Computed values

Q: What does RPBE give for a lone Cu adatom on the Au-alloyed Co(0001) surface, with Au in 25% of top-layer sites (remark: the added element's arrangement is assumed)?
A: The shortest distance to an Co atom at the transition state of the lowest-barrier hop is 2.27 angstrom, the height h at the TS of the most favorable hop, above the top atom of the clean surface is 1.57 angstrom, the net Bader charge at the saddle point of the lowest-energy hopping path is 0.17 e and the adatom spin moment magnitude (Hirshfeld) at the lowest-barrier hopping saddle point is 0.04 μB.